Simulation summary

Calculations on WRh3 on a SiGe(100) substrate with r²SCAN yield an interface energy of -0.42 J m⁻².
Calculations on Nb2Se3 on ZnO(10-10) with r2SCAN with HSE06 band edges (remark: this method failed its lab check) yield an electron Schottky barrier of -0.03 eV and a hole Schottky barrier of 2.53 eV.
Calculations on the InxAl1−xN (x = 0.125)/GaN heterojunction, coherently strained to (0001)-oriented GaN with HSE06 with spin–orbit coupling (remark: this method failed a lab check: barrier for holes) yield a valence band offset E_v(first layer) − E_v(second layer) of -0.465 eV.
Calculations on HfO2(100) [Pca21] with a cubic RuGe(100) overlayer with r2SCAN+rVV10 yield a separation work of 1.34 J m⁻², a minimum distance across the interface d_min of 2.07 Å and an interface dipole barrier of -0.33 eV.